Compound & Case & Theory & Bader charge of the Pd atom in charge state +4 [e] & Bader charge of the Pd atom in charge state +3 [e] & Bader charge of the Pd atom in charge state +2 [e] & Bader charge of the Pd atom in charge state +1 [e] & Bader charge of the Pd atom in charge state 0 [e] & Bader charge of the Pd atom in charge state -1 [e] \\
\hline
ceria (CeO2) & interstitial palladium (Pd(i)) & r2SCAN & 1.27 & 1.06 & 0.87 & 0.63 & 0.37 & 0.31 \\